Relaxed structures from a DFT study of Zn on Si's site at the 30° Shockley partial in Si (Fd-3m)

They can include metastable forms and reference structures, such as a clean host or a free molecule. Learned potentials proposed many of the starting structures, and made any amorphous part.

The defect in the dipole's cell (Si575Zn, charge -2), relaxed in r2SCAN:
576
Lattice="20.5541 -18.8822 0.9265 19.5229 18.8822 -0.7957 0 0 15.3992" pbc="T T T"
Si 11.987 9.033 -0.319
Si 27.567 9.823 -0.265
Si 16.498 5.89 -0.151
Si 25.382 6.671 -0.177
Si 25.361 9.02 -0.185
Si 14.228 9.817 -0.201
Si 14.248 12.186 -0.177
Si 16.551 3.533 -0.086
Si 23.228 3.528 -0.075
Si 23.172 5.881 -0.127
Si 18.724 6.669 -0.124
Si 18.704 9.026 -0.137
Si 20.928 9.807 -0.133
Si 20.937 12.164 -0.103
Si 23.157 12.949 -0.13
Si 16.493 12.957 -0.112
Si 23.195 15.306 -0.064
Si 21.02 2.739 -0.049
Si 16.555 15.318 -0.037
Si 18.798 16.104 -0.014
Si 12.38 -0.412 0.14
Si 18.916 -0.399 0.079
Si 14.552 0.388 0.066
Si 21.122 0.384 0.058
Si 25.778 -2.752 0.247
Si 12.422 -2.779 0.265
Si 28.123 -6.666 0.401
Si 10.288 -6.036 0.436
Si 10.284 -3.728 0.436
Zn 30.349 -3.424 0.393
Si 30.329 -5.805 0.503
Si 8.048 -6.728 0.556
Si 5.878 -2.773 0.672
Si 5.951 -0.392 0.85
Si 32.591 -2.718 0.866
Si 3.787 0.409 0.943
Si 39.548 -0.41 1.07
Si 37.356 0.392 1.123
Si 4.063 2.764 1.163
Si 6.331 3.532 1.243
Si 32.852 -0.397 1.311
Si 6.378 5.897 1.318
Si 33.112 3.6 1.436
Si 33.132 5.939 1.48
Si 8.626 6.654 1.517
Si 28.7 6.714 1.608
Si 28.687 9.052 1.631
Si 10.883 9.843 1.589
Si 9.186 -0.624 1.717
Si 10.949 2.695 1.679
Si 30.905 2.854 1.654
Si 13.135 5.88 1.679
Si 26.503 5.894 1.735
Si 15.352 9.034 1.737
Si 24.352 2.741 1.849
Si 13.174 3.517 1.76
Si 26.55 3.542 1.783
Si 19.841 5.881 1.81
Si 15.366 6.671 1.759
Si 22.059 6.664 1.799
Si 22.036 9.017 1.788
Si 17.586 9.812 1.785
Si 24.252 9.8 1.75
Si 24.253 12.149 1.776
Si 17.602 12.172 1.814
Si 19.834 12.954 1.831
Si 24.484 0.386 1.932
Si 17.68 2.744 1.861
Si 19.898 3.526 1.866
Si 19.888 15.312 1.904
Si 22.113 16.107 1.885
Si 15.598 -0.401 2.04
Si 22.277 -0.401 1.973
Si 28.827 -0.408 1.951
Si 11.246 0.368 2.036
Si 17.803 0.39 2.001
Si 17.96 -16.12 2.098
Si 20.185 -15.321 2.08
Si 20.181 -3.535 2.11
Si 15.726 -2.756 2.126
Si 22.399 -2.755 2.113
Si 20.24 -12.963 2.151
Si 15.819 -12.161 2.205
Si 22.469 -12.177 2.167
Si 15.822 -9.812 2.23
Si 22.491 -9.816 2.196
Si 18.038 -9.028 2.192
Si 24.722 -9.034 2.24
Si 18.019 -6.674 2.178
Si 24.725 -6.669 2.219
Si 13.571 -5.908 2.242
Si 20.236 -5.89 2.167
Si 13.528 -3.554 2.191
Si 26.925 -3.505 2.23
Si 11.387 -9.067 2.349
Si 26.955 -5.874 2.284
Si 9.17 -2.885 2.328
Si 29.144 -2.722 2.268
Si 30.894 0.59 2.252
Si 29.204 -9.846 2.397
Si 11.375 -6.729 2.371
Si 31.438 -6.667 2.434
Si 6.942 -5.957 2.501
Si 6.962 -3.618 2.547
Si 33.686 -5.894 2.663
Si 33.766 -3.523 2.727
Si 7.256 0.366 2.698
Si 36.024 -2.78 2.839
Si 2.716 -0.406 2.861
Si 0.524 0.397 2.914
Si 36.293 -0.421 3.048
Si 34.135 0.399 3.139
Si 7.477 2.707 3.151
Si 34.203 2.771 3.316
Si 32.026 6.713 3.424
Si 9.748 3.435 3.536
Si 29.789 3.71 3.54
Si 9.753 5.827 3.476
Si 29.787 6.019 3.543
Si 11.993 9.021 3.534
Si 11.991 6.644 3.583
Si 27.582 9.808 3.584
Si 14.317 2.735 3.727
Si 27.644 2.776 3.717
Si 16.492 5.885 3.7
Si 23.182 5.881 3.721
Si 18.719 6.667 3.727
Si 25.393 6.674 3.669
Si 18.703 9.025 3.711
Si 25.367 9.023 3.664
Si 14.229 9.818 3.653
Si 20.928 9.808 3.716
Si 14.245 12.189 3.67
Si 20.943 12.166 3.744
Si 16.491 12.954 3.745
Si 23.166 12.952 3.717
Si 27.699 0.414 3.823
Si 21.028 2.741 3.799
Si 16.543 3.527 3.766
Si 23.236 3.527 3.771
Si 16.563 15.314 3.829
Si 23.216 15.31 3.781
Si 18.957 -0.396 3.917
Si 25.53 -0.401 3.907
Si 14.439 0.385 3.947
Si 21.163 0.387 3.894
Si 18.798 16.104 3.85
Si 21.274 -16.116 3.997
Si 16.884 -15.311 4.048
Si 23.516 -15.32 4.022
Si 19.056 -2.751 4.024
Si 12.226 -0.429 4.046
Si 16.919 -12.957 4.112
Si 23.577 -12.96 4.095
Si 19.137 -12.171 4.085
Si 19.148 -9.815 4.114
Si 21.37 -9.031 4.117
Si 21.356 -6.675 4.102
Si 16.904 -5.894 4.104
Si 23.58 -5.895 4.126
Si 16.849 -3.542 4.05
Si 23.516 -3.537 4.07
Si 12.415 -2.776 4.122
Si 25.733 -2.753 4.095
Si 25.819 -12.182 4.16
Si 12.508 -9.838 4.244
Si 25.848 -9.814 4.179
Si 14.713 -9.032 4.164
Si 14.694 -6.682 4.155
Si 28.1 -6.647 4.24
Si 28.088 -9.029 4.294
Si 10.245 -5.917 4.293
Si 30.341 -5.825 4.33
Si 10.226 -3.555 4.299
Si 30.324 -3.431 4.262
Si 8.046 -6.728 4.407
Si 5.919 -2.792 4.514
Si 32.624 -2.739 4.647
Si 6.132 -0.429 4.637
Si 3.924 0.392 4.746
Si 30.934 0.603 4.706
Si 32.988 -0.407 5.026
Si 39.495 -0.408 4.964
Si 37.303 0.394 5.028
Si 4.083 2.757 5.003
Si 6.346 3.523 5.076
Si 6.387 5.892 5.159
Si 33.129 3.612 5.258
Si 33.137 5.948 5.327
Si 30.929 2.854 5.369
Si 8.632 6.652 5.362
Si 10.877 9.85 5.426
Si 10.922 2.68 5.545
Si 13.127 5.865 5.536
Si 28.696 6.719 5.506
Si 28.687 9.055 5.505
Si 13.16 3.498 5.617
Si 26.539 3.555 5.639
Si 26.495 5.904 5.597
Si 15.36 6.662 5.61
Si 22.061 6.664 5.644
Si 15.353 9.027 5.586
Si 22.036 9.016 5.635
Si 17.588 9.805 5.635
Si 24.251 9.799 5.598
Si 24.249 12.147 5.629
Si 28.981 -0.365 5.674
Si 17.684 2.745 5.707
Si 24.344 2.744 5.708
Si 19.9 3.527 5.711
Si 19.843 5.882 5.656
Si 17.607 12.165 5.663
Si 19.839 12.951 5.679
Si 22.128 16.107 5.729
Si 15.632 -0.404 5.843
Si 17.827 0.392 5.821
Si 24.446 0.389 5.825
Si 19.902 15.31 5.752
Si 20.181 -15.319 5.938
Si 22.248 -0.401 5.853
Si 17.954 -16.118 5.958
Si 20.237 -12.961 6.004
Si 22.466 -12.172 6.02
Si 22.49 -9.812 6.046
Si 18.038 -9.027 6.044
Si 18.015 -6.674 6.033
Si 20.232 -5.891 6.02
Si 13.533 -3.558 6.039
Si 20.168 -3.536 5.967
Si 15.729 -2.758 5.966
Si 22.381 -2.755 5.971
Si 11.09 0.348 5.987
Si 15.824 -12.157 6.051
Si 15.823 -9.809 6.08
Si 24.724 -9.029 6.093
Si 24.721 -6.665 6.067
Si 13.576 -5.911 6.085
Si 26.956 -5.874 6.139
Si 26.92 -3.505 6.052
Si 29.165 -2.698 6.126
Si 29.203 -9.846 6.247
Si 11.387 -9.07 6.174
Si 11.379 -6.734 6.172
Si 31.439 -6.647 6.306
Si 9.146 -2.874 6.306
Si 6.936 -5.96 6.355
Si 6.946 -3.623 6.425
Si 33.687 -5.893 6.52
Si 33.721 -3.522 6.6
Si 35.991 -2.768 6.68
Si 2.78 -0.404 6.66
Si 0.587 0.398 6.727
Si 7.092 0.395 6.652
Si 36.15 -0.402 6.937
Si 9.142 -0.622 6.961
Si 33.938 0.414 7.045
Si 7.448 2.726 7.021
Si 34.155 2.777 7.168
Si 9.746 5.834 7.331
Si 32.028 6.714 7.274
Si 9.733 3.445 7.391
Si 29.851 3.539 7.376
Si 29.829 5.901 7.385
Si 11.985 6.654 7.428
Si 11.989 9.036 7.381
Si 27.566 9.824 7.435
Si 16.499 5.889 7.549
Si 25.378 6.679 7.522
Si 25.359 9.025 7.515
Si 14.23 9.815 7.499
Si 14.25 12.185 7.523
Si 27.856 0.414 7.619
Si 14.334 2.729 7.572
Si 27.658 2.762 7.551
Si 16.551 3.532 7.614
Si 23.225 3.53 7.623
Si 23.17 5.883 7.573
Si 18.725 6.667 7.576
Si 18.706 9.024 7.563
Si 20.93 9.806 7.566
Si 20.939 12.163 7.597
Si 23.159 12.949 7.57
Si 16.496 12.954 7.588
Si 23.202 15.305 7.636
Si 25.639 -0.396 7.724
Si 21.016 2.741 7.65
Si 16.553 15.315 7.664
Si 18.799 16.105 7.687
Si 21.29 -16.115 7.842
Si 12.381 -0.413 7.839
Si 18.912 -0.398 7.778
Si 14.554 0.384 7.765
Si 21.116 0.387 7.755
Si 16.858 -15.321 7.902
Si 23.529 -15.322 7.863
Si 23.583 -12.962 7.939
Si 19.13 -12.175 7.937
Si 16.835 -3.54 7.903
Si 23.532 -3.533 7.908
Si 19.039 -2.752 7.877
Si 25.761 -2.748 7.943
Si 16.907 -12.963 7.964
Si 25.825 -12.189 8.005
Si 19.147 -9.818 7.964
Si 25.848 -9.819 8.029
Si 14.706 -9.036 8.016
Si 21.371 -9.031 7.968
Si 14.682 -6.686 8.008
Si 21.358 -6.673 7.951
Si 16.893 -5.894 7.956
Si 23.585 -5.892 7.977
Si 12.423 -2.78 7.965
Si 12.492 -9.822 8.096
Si 28.087 -9.034 8.147
Si 28.09 -6.651 8.1
Si 10.289 -6.036 8.135
Si 10.285 -3.728 8.136
Si 30.32 -3.437 8.136
Si 30.328 -5.831 8.203
Si 8.048 -6.727 8.255
Si 5.884 -2.773 8.371
Si 32.596 -2.722 8.537
Si 5.954 -0.392 8.55
Si 3.79 0.41 8.643
Si 39.548 -0.408 8.771
Si 37.355 0.393 8.825
Si 4.065 2.766 8.863
Si 6.333 3.534 8.943
Si 32.818 -0.379 8.989
Si 6.378 5.899 9.019
Si 33.113 3.602 9.136
Si 33.131 5.941 9.18
Si 8.627 6.654 9.217
Si 28.699 6.715 9.307
Si 28.687 9.053 9.331
Si 10.877 9.848 9.281
Si 9.187 -0.625 9.417
Si 10.95 2.694 9.379
Si 30.903 2.869 9.35
Si 13.138 5.873 9.375
Si 26.5 5.901 9.431
Si 15.353 9.034 9.439
Si 24.348 2.744 9.546
Si 13.176 3.512 9.457
Si 26.544 3.551 9.477
Si 19.841 5.881 9.511
Si 15.366 6.671 9.458
Si 22.059 6.664 9.5
Si 22.037 9.017 9.488
Si 17.588 9.811 9.483
Si 24.252 9.801 9.452
Si 24.253 12.149 9.477
Si 17.603 12.171 9.516
Si 19.834 12.953 9.53
Si 28.823 -0.381 9.634
Si 24.476 0.389 9.63
Si 17.68 2.743 9.562
Si 19.897 3.526 9.566
Si 19.895 15.311 9.599
Si 22.119 16.107 9.581
Si 15.598 -0.403 9.741
Si 22.27 -0.4 9.669
Si 11.247 0.367 9.736
Si 17.802 0.39 9.702
Si 17.961 -16.119 9.798
Si 20.187 -15.321 9.78
Si 20.172 -3.536 9.806
Si 15.724 -2.756 9.828
Si 22.387 -2.754 9.809
Si 20.239 -12.963 9.851
Si 15.819 -12.161 9.905
Si 22.469 -12.177 9.867
Si 15.821 -9.812 9.929
Si 22.489 -9.817 9.896
Si 18.037 -9.028 9.892
Si 24.722 -9.036 9.943
Si 18.017 -6.675 9.878
Si 24.713 -6.673 9.921
Si 13.57 -5.908 9.943
Si 20.234 -5.891 9.868
Si 13.526 -3.554 9.892
Si 26.902 -3.519 9.914
Si 11.386 -9.066 10.049
Si 26.945 -5.884 10.002
Si 9.172 -2.885 10.028
Si 29.134 -2.71 9.993
Si 30.884 0.61 9.966
Si 29.201 -9.845 10.103
Si 11.375 -6.729 10.071
Si 31.44 -6.648 10.176
Si 6.943 -5.957 10.2
Si 6.964 -3.618 10.248
Si 33.694 -5.9 10.37
Si 7.258 0.366 10.398
Si 33.73 -3.534 10.459
Si 36.006 -2.777 10.525
Si 2.716 -0.406 10.56
Si 0.525 0.397 10.615
Si 36.282 -0.421 10.745
Si 34.113 0.373 10.846
Si 7.478 2.707 10.85
Si 34.193 2.756 11.013
Si 32.026 6.713 11.125
Si 9.748 3.435 11.235
Si 29.789 3.712 11.242
Si 9.753 5.826 11.176
Si 29.786 6.021 11.243
Si 11.994 9.017 11.227
Si 11.993 6.641 11.271
Si 27.582 9.808 11.285
Si 14.318 2.735 11.427
Si 27.642 2.778 11.4
Si 16.492 5.885 11.4
Si 23.182 5.881 11.421
Si 18.719 6.667 11.427
Si 25.393 6.673 11.37
Si 18.703 9.025 11.412
Si 25.367 9.023 11.364
Si 14.227 9.82 11.352
Si 20.928 9.808 11.416
Si 14.24 12.193 11.39
Si 20.943 12.166 11.444
Si 16.489 12.956 11.443
Si 23.166 12.952 11.417
Si 27.685 0.42 11.52
Si 21.028 2.74 11.499
Si 16.543 3.527 11.466
Si 23.237 3.526 11.473
Si 16.56 15.316 11.518
Si 23.216 15.31 11.481
Si 18.796 16.104 11.535
Si 18.958 -0.397 11.617
Si 25.519 -0.4 11.601
Si 14.439 0.385 11.647
Si 21.163 0.387 11.596
Si 21.274 -16.116 11.697
Si 16.877 -15.32 11.748
Si 23.516 -15.32 11.722
Si 19.057 -2.751 11.725
Si 12.226 -0.429 11.746
Si 16.915 -12.963 11.812
Si 23.576 -12.961 11.795
Si 19.134 -12.175 11.785
Si 19.146 -9.817 11.813
Si 21.369 -9.033 11.818
Si 21.354 -6.676 11.802
Si 16.904 -5.894 11.805
Si 23.579 -5.896 11.832
Si 16.85 -3.541 11.751
Si 23.515 -3.539 11.753
Si 12.415 -2.776 11.823
Si 25.73 -2.75 11.799
Si 25.818 -12.183 11.861
Si 12.508 -9.837 11.944
Si 25.847 -9.815 11.883
Si 14.713 -9.031 11.864
Si 14.694 -6.682 11.855
Si 28.087 -9.031 12.002
Si 28.096 -6.649 11.958
Si 10.245 -5.916 11.993
Si 10.226 -3.555 12.001
Si 30.305 -3.43 11.996
Si 8.046 -6.728 12.108
Si 30.333 -5.825 12.07
Si 5.919 -2.792 12.214
Si 6.132 -0.429 12.337
Si 32.607 -2.747 12.389
Si 3.924 0.391 12.445
Si 30.915 0.599 12.422
Si 32.969 -0.413 12.744
Si 39.489 -0.41 12.658
Si 37.295 0.39 12.729
Si 4.082 2.756 12.702
Si 6.345 3.521 12.775
Si 6.386 5.889 12.859
Si 33.127 3.607 12.958
Si 33.137 5.944 13.025
Si 30.927 2.853 13.072
Si 8.631 6.652 13.061
Si 10.884 9.839 13.115
Si 10.922 2.681 13.244
Si 13.126 5.869 13.233
Si 28.697 6.718 13.207
Si 28.687 9.054 13.205
Si 13.159 3.501 13.315
Si 26.545 3.543 13.338
Si 26.499 5.895 13.293
Si 15.359 6.664 13.308
Si 22.061 6.663 13.345
Si 15.35 9.028 13.287
Si 22.035 9.016 13.336
Si 17.585 9.808 13.334
Si 24.251 9.798 13.299
Si 24.248 12.146 13.33
Si 28.949 -0.378 13.353
Si 17.684 2.745 13.407
Si 24.346 2.741 13.407
Si 19.901 3.527 13.413
Si 19.844 5.882 13.357
Si 17.606 12.168 13.363
Si 19.837 12.953 13.377
Si 19.895 15.311 13.446
Si 22.123 16.107 13.425
Si 15.633 -0.402 13.544
Si 17.829 0.392 13.522
Si 24.45 0.387 13.531
Si 20.179 -15.321 13.636
Si 22.252 -0.403 13.552
Si 17.951 -16.121 13.657
Si 20.235 -12.962 13.704
Si 22.464 -12.173 13.72
Si 22.491 -9.812 13.746
Si 18.039 -9.027 13.744
Si 18.017 -6.674 13.732
Si 20.233 -5.891 13.721
Si 13.534 -3.558 13.74
Si 20.179 -3.536 13.663
Si 26.929 -3.488 13.735
Si 15.731 -2.756 13.668
Si 22.395 -2.757 13.669
Si 11.089 0.349 13.687
Si 15.823 -12.159 13.751
Si 15.823 -9.81 13.78
Si 24.723 -9.028 13.796
Si 24.731 -6.662 13.771
Si 13.576 -5.91 13.785
Si 11.387 -9.07 13.874
Si 11.379 -6.734 13.872
Si 26.963 -5.862 13.857
Si 29.146 -2.671 13.851
Si 29.205 -9.848 13.953
Si 31.429 -6.671 14.044
Si 9.144 -2.874 14.006
Si 6.936 -5.96 14.055
Si 6.944 -3.623 14.125
Si 33.672 -5.883 14.23
Si 33.73 -3.51 14.345
Si 35.997 -2.774 14.368
Si 2.777 -0.405 14.358
Si 0.582 0.395 14.423
Si 7.091 0.395 14.351
Si 36.146 -0.409 14.637
Si 9.141 -0.621 14.661
Si 7.448 2.726 14.721
Si 33.936 0.41 14.759
Si 34.155 2.772 14.867
Si 9.745 5.834 15.03
Si 32.028 6.712 14.973
Si 9.732 3.446 15.091
Si 29.85 3.536 15.082
Si 29.83 5.897 15.086
Si 11.985 6.654 15.128
Si 27.865 0.404 15.329
Si 14.331 2.735 15.273
Si 27.661 2.75 15.255
Si 25.647 -0.401 15.427
Si 21.286 -16.119 15.54
Si 16.856 -15.321 15.601
Si 23.524 -15.327 15.562
Si 23.578 -12.969 15.638
Si 19.13 -12.175 15.637
Si 16.842 -3.539 15.603
Si 23.547 -3.53 15.61
Si 19.049 -2.752 15.576
Si 16.908 -12.964 15.664
Si 25.818 -12.198 15.704
Si 19.148 -9.817 15.664
Si 25.844 -9.832 15.728
Si 14.707 -9.036 15.715
Si 21.372 -9.03 15.668
Si 14.683 -6.686 15.708
Si 21.362 -6.672 15.651
Si 16.894 -5.893 15.656
Si 23.589 -5.89 15.678
Si 12.493 -9.824 15.795
Si 28.072 -9.037 15.846
